DFT results

At the r2SCAN+rVV10 level, C38H8F20Mo2N2O8 [P-1] shows an effective hole mass 5° away from the [111] direction of 7.5 m0.